First-principles data

Calculations on orthorhombic ordered CdSe0.6Te0.4 (Imm2, No. 44) with DFT-PBEsol yield a ΔH_f of -0.48 eV per atom.
With TPSS, we obtain for trigonal Co2In2Ge (cobalt indium germanide) (P-3m1, No. 164) (remark: doubtful: it includes the strain energy of another functional's geometry) a ΔH_f of -0.06 eV per atom.